{"compound": "rhombohedral MgLa2ZrO6", "space_group": "R3, #146", "method": "DFT (r2SCAN)", "remark": "doubtful", "frequency of the lowest Γ-point optical mode (negative values denote imaginary frequencies) [cm^-1]": -41.74, "relative permittivity ε_r (electronic contribution, averaged over directions)": 4.443, "direction-averaged n(0)": 2.108, "signed birefringence (n_ε − n_ω)": -0.105}